First-principles data

According to DFT (r2SCAN), TaWMoSi6 (Fmm2) has a density of electronic states g(E) within roughly 0.2 eV on either side of the Fermi level of 0.257 states/eV per atom.

At the DFT-PBEsol level, the (110) rock-salt LuS surface (film 5.6 angstroms in thickness) shows a work function of 3.15 eV.

According to HSE06@PBE, the (110) cubic SrF2 surface (Fm-3m) (film 8.2 angstroms in thickness) has an electron affinity (EA) of 0.83 eV.

At the DFT-PBEsol level, NaBi3 (P6_3/mmc) shows a density of electronic states g(E) within roughly 0.4 eV on either side of the Fermi level of 0.430 states/eV per atom.

According to PET-MAD-S 1.6 (machine-learned potential), ordered AlP0.5Sb0.125As0.375 (R3m) has an elastic tensor component C44 of 35.71 GPa, a highest zone-center phonon frequency of the computed cell of 409.7 cm^-1 and an energy relative to the composition-weighted average of Al2PAs and Al2PSb in their R3m forms of 11.49 meV per atom.

At the DFT-PBE level, vanadium on the Mo site in NbMoSe2Te2 (P3m1) (site fraction 1/4) (remark: doubtful) shows a density of electronic states g(E) within roughly 0.4 eV on either side of the Fermi level of 0.578 states/eV per atom.

According to HSEsol, the (11-20) surface of wurtzite InN (P63mc) (7.2 Å film) has a calculated direct band gap of 1.309 eV. In the lab, bulk InN (wurtzite, P63mc) shows a band gap of 0.67 eV (300 K).

According to DFT-PBEsol, Ga3PAsSb (P3m1) has a density of electronic states g(E) within roughly 0.2 eV on either side of the Fermi level of 0.032 states/eV per atom.